## double perovskite Ca2ScOsO6
r2SCAN meta-GGA results
sizes of spin moments (with spin-orbit coupling, Os): 1.30 μB

## OsCl2F3 (space group P-1)
r²SCAN+rVV10 results
sizes of spin moments (with spin-orbit coupling, Os): 1.14 μB
sizes of spin moments (with spin-orbit coupling, Cl): 0.17 μB